Crystal	Space group	System	Functional	Remark	Result	measured
ordered In0.5Ga0.5N	P3m1	S on the N site (S_N) (site 3 of 6), on 1 of 18 sublattice sites	DFT (PBEsol)	-	theoretical gap between the highest occupied and lowest unoccupied levels 0.000 eV	-
Mg3SSeTe	P3m1	(11-20) surface, 10.6 Å film	PET-OMat-S (machine-learned potential)	-	surface energy σ 0.34 J m⁻²	-
(111) Cd3Pd surface	Pm-3m	9.6 Å slab	DFT (PBE)	doubtful: it includes the strain energy of another functional's geometry	surface energy σ 0.48 J m⁻²	-
(11-20) P2SiZn surface	P3m1	3.8 Å slab	PET-OMat-S (machine-learned potential)	-	surface energy σ 0.43 J m⁻²	-
CuLi2MoO8W	P1	neutral Cu antisite on the Li site (Cu_Li) (site 2 of 2), 26-atom supercell	r2SCAN+rVV10	-	total spin moment ms of the cell 2 μB; maximum local spin moment 0.513 μB	-
(100) LiO3Ta surface	Cmcm	13.2 Å slab	DFT (LDA)	doubtful: it includes the strain energy of another functional's geometry	surface energy σ 0.39 J m⁻²	-
ZrSn2S6	-	neutral S vacancy (next to 2 Sn and 1 Zr) in a sheet, 27-atom cell, from the pure elements	DFT (PBE)	doubtful: it includes the strain energy of another functional's geometry	energy of formation 1.39 eV	-
AuPd	R-3m	neutral Pd-site vacancy (V_Pd), 32-atom supercell	DFT (PBE)	doubtful	mean density of states in a window of roughly ±0.4 eV centred on EF 0.673 states/eV per atom	-
(110) N3NaSi2 surface	Cmc2_1	4.8 Å slab	DFT (PBE)	-	electron affinity 1.35 eV	-
Al2CdHfO6	P-3m1	-	MACE-MPA-0 (machine-learned potential)	-	bulk modulus B0 163 GPa	-
L10 PdPt	-	(001) biaxial strain, ε∥ = -0.75%	DFT (r2SCAN)	doubtful	mean density of states in a window of roughly ±0.4 eV centred on EF 1.509 states/eV per atom	-
CoFe3Mn4Ti4V4	I4mm	-	DFT (PBEsol)	-	density 7.327 g cm⁻³; mean nearest-neighbor separation 2.468 Å; a-axis length 5.750 Å; lattice parameter c 11.54 Å; average distance from Fe to its 14 nearest neighbors 2.662 Å; average distance from Co to its 14 nearest neighbors 2.666 Å	-
(111) L12 In3Sc surface	-	5.1 Å slab	DFT (PBEsol)	-	work function φ 3.84 eV	-
(11-20) ordered AlAs0.5Sb0.5 surface	R3m	8.5 Å slab	PET-OMat-S (machine-learned potential)	-	surface energy σ 0.55 J m⁻²	-
Al2LuO9Y3	P31m	-	DFT (r2SCAN)	-	theoretical bandgap 4.68 eV	-
AlIn5N6	P3m1	neutral Al self-interstitial (Al_i), 36-atom supercell	DFT (PBEsol)	-	max. displacement of host atoms 0.614 Å	-
α-BaO8P2Sn	-	neutral O self-interstitial (O_i), 36-atom supercell	HSEsol	-	theoretical max. energy gap near EF 5.853 eV; theoretical gap between the highest occupied and lowest unoccupied levels 5.853 eV	undoped BaO8P2Sn (C2/m): optical gap = 3.65 eV (UV absorption edge, UV-Vis absorption)
ordered In0.5Ga0.5P0.5As0.5	-	(11-20)-oriented slab, roughly 8 angstroms thick, using the ordered phase's crystallographic axes	r2SCAN+rVV10	-	electron affinity 3.76 eV	-
(110) 3C-CSi surface	F-43m	H-terminated 4.6 Å slab	PBE0@PBE	-	theoretical bandgap 4.36 eV	bulk CSi (beta, F-43m): band gap = 2.4 eV
ordered NiGe0.5Si0.5	Pmc2_1	-	DFT (PBEsol)	doubtful: it includes the strain energy of another functional's geometry	enthalpy of formation -0.46 eV per atom	-
zinc-blende SiGe	F-43m	-	PET-OMat-S (machine-learned potential)	-	mean atomic volume 22.0 Å³/atom	-
PbAs2O6	P-31m	-	SevenNet-l3i5 (machine-learned potential)	-	enthalpy of formation -1.28 eV per atom	-
(010) CdSSe2Zn2 surface	Cm	6.1 Å slab	DFT (LDA)	-	electron affinity 4.31 eV	-
(100) FeB-type SiTi surface	Pnma	9.8 Å slab	DFT (PBE)	-	mean nearest-neighbor separation 2.462 Å; slab thickness between the outermost nuclei 8.151 Å; smallest interatomic separation 2.382 Å	-